Simulation summary

We ran r²SCAN+rVV10 on an O atom (in CO; bonded to C) of reacted W(CO)6 (split into C5O5W (on Co and Si) and CO (on Co)) on clean Si-Co-Si trilayer-terminated CoSi2(111) (at a coverage of 0.91/nm²) (remark: other products may be lower) and found that its interatomic distance between bonded O and C atoms is 1.15 Å and its z coordinate relative to the highest non-hydrogen atom of the slab without adsorbate is 2.6 Å.
When an O atom (in a molecule with no bond to the surface; bonded to C and Si; accepting an H bond from O; one of 3 alike) of intact adsorbed SiPh(OMe)3 on α-cristobalite SiO2(101) with 4.9 single silanols per nm² (coverage 0.61 per nm²) is calculated with r²SCAN+rVV10, the interatomic distance between bonded O and C atoms is 1.44 Å, the interatomic distance between bonded O and Si atoms is 1.64 Å, the H-bond distance as acceptor, measured to the H on the donor O is 1.78 Å and the z coordinate relative to the highest non-hydrogen atom of the slab without adsorbate is 1.4 Å.
We ran r²SCAN+rVV10 on an O atom (bonded to C and Si; one of 3 alike) of intact adsorbed Si(OEt)4 on bare Si(100), with buckled dimers (p(2×2)) (coverage 0.85 per nm²) (remark: at best metastable, as a reacted form is lower) and found that its interatomic distance between bonded O and C atoms is 1.44 Å, its interatomic distance between bonded O and Si atoms is 1.60 Å and its z coordinate relative to the highest non-hydrogen atom of the slab without adsorbate is 3.7 Å.
We ran r²SCAN+rVV10 on an O atom (bonded to C) of intact adsorbed RuCpEt(CO)2 on amorphous Al2O3 with a surface OH density of 7.2 nm⁻² (at a coverage of 0.90/nm²) (remark: one small patch, and a learned potential made the glass; the surface is metastable, as it has a lower form) and found that its interatomic distance between bonded O and C atoms is 1.15 Å and its z coordinate relative to the highest non-hydrogen atom of the slab without adsorbate is 3.9 Å.
We ran r²SCAN+rVV10 on an O atom (bonded to C, and to Al of the surface; accepting an H bond from O) of intact adsorbed hexafluoroacetylacetone (enol) on bare, unpassivated (110) NiAl (at a coverage of 1.08/nm²) and found that its interatomic distance between bonded O and C atoms is 1.38 Å, its interatomic distance of the O-Al bond (adsorbate to substrate) is 1.85 Å, its H-bond distance as acceptor, measured to the H on the donor O is 1.71 Å and its z coordinate relative to the highest non-hydrogen atom of the slab without adsorbate is 1.9 Å.
When an O atom (bonded to C, and to Ru of the surface) of intact adsorbed acetic acid on Ru(0001) (clean surface) (at a coverage of 0.99/nm²) is calculated with r²SCAN+rVV10, the interatomic distance between bonded O and C atoms is 1.24 Å, the interatomic distance of the O-Ru bond (adsorbate to substrate) is 2.15 Å and the z coordinate relative to the highest non-hydrogen atom of the slab without adsorbate is 2.2 Å.
We ran r²SCAN+rVV10 on an O atom (in C8H11O2Si; bonded to C and Si; one of 2 alike) of the adsorbed product of the step N-H* + SiPh(OMe)3 → N-SiPh(OMe)2* + MeOH on β-Si3N4 (0001) facet functionalized with NH2 at 6.0/nm² and NH at 6.0/nm² (at a coverage of 0.67/nm²) (remark: the product may have lower forms) and found that its interatomic distance between bonded O and C atoms is 1.42 Å, its interatomic distance between bonded O and Si atoms is 1.64 Å and its z coordinate relative to the highest non-hydrogen atom of the slab without adsorbate is 2.5 Å.
We ran r²SCAN+rVV10 on an O atom (in C3H5O2; bonded to C, and to Ti of the surface; one of 2 alike) of reacted EtCOOH (split into C3H5O2 (on Ti) and H (on Ti)) on bare, unpassivated (100) TiN (at a coverage of 0.86/nm²) (remark: other products may be lower) and found that its interatomic distance between bonded O and C atoms is 1.27 Å, its interatomic distance of the O-Ti bond (adsorbate to substrate) is 2.06 Å and its z coordinate relative to the highest non-hydrogen atom of the slab without adsorbate is 2.0 Å.
When a Mg–O defect pair (Mg_Si–O_i) in 4H-SiC (4H polytype, charge state 0, point group Cs) is calculated with r2SCAN, the bond length r(O–C) in the defect centre is 1.317 Å and the net μ_spin is 0 μ_B.
When an O atom (in C2H3O2; bonded to C, and to In of the surface; one of 2 alike) of reacted acetic acid (split into C2H3O2 (on In) and H (on O)) on C-type (bixbyite) In2O3(111) without adsorbates (at a coverage of 0.56/nm²) is calculated with r²SCAN+rVV10 (remark: other products may be lower), the interatomic distance between bonded O and C atoms is 1.28 Å, the interatomic distance of the O-In bond (adsorbate to substrate) is 2.45 Å and the z coordinate relative to the highest non-hydrogen atom of the slab without adsorbate is 0.5 Å.
We ran r²SCAN+rVV10 on an O atom (bonded to C; one of 4 alike) of intact adsorbed W(CO)6 on Ir(111) (clean surface) (at a coverage of 0.98/nm²) (remark: at best metastable, as a reacted form is lower) and found that its interatomic distance between bonded O and C atoms is 1.14 Å and its z coordinate relative to the highest non-hydrogen atom of the slab without adsorbate is 3.4 Å.
When an O atom (bonded to C, and to Hf of the surface; accepting an H bond from O) of intact adsorbed acetylacetone (enol) on hydroxylated monoclinic HfO2(-111) surface (2.3 terminal OH/nm², 2.3 bridging OH/nm²) (at a coverage of 0.76/nm²) is calculated with r²SCAN+rVV10 (remark: at best metastable, as a reacted form is lower; a bond of the surface opens), the interatomic distance between bonded O and C atoms is 1.34 Å, the interatomic distance of the O-Hf bond (adsorbate to substrate) is 2.09 Å, the H-bond distance as acceptor, measured to the H on the donor O is 1.73 Å and the z coordinate relative to the highest non-hydrogen atom of the slab without adsorbate is 0.5 Å.